DFT results

Compound, Symmetry, Method, Remark, Energy of formation [eV/atom]
ordered Ba0.5Sr0.5Al2O4, #44, r2SCAN, -, -3.3
BaPdCl4, #60, rVV10, doubtful: it includes the strain energy of another functional's geometry, -1.7